Compound & Case & Theory & Remark & Initial-state Zn 1s binding-energy shift (relative to its element's mean in the defect-free film) [eV] & Initial-state Zn 1s binding-energy shift (relative to the same atom without the defect) [eV] \\
\hline
reduced-density amorphous InGaZnO₄ (ρ = 5.53 g cm⁻³) & Zn atom (bonded to 4 O; 2.70 Å from the defect) at interstitial H (charge -1; as a hydroxyl; nearest metals In at 2.5 Å, In at 2.7 Å, Zn at 2.7 Å, In at 2.7 Å and In at 2.9 Å) & r²SCAN & not checked against measurements; a learned potential made the glass; metals trap two of the electrons, and in HSE06 such forms are almost never as stable as charge +1; includes a lasting rearrangement of the glass; without the cell's charged background, about 0.2 eV higher per unit of positive charge; with the core hole its sign may differ & 0.13 & -0.14 \\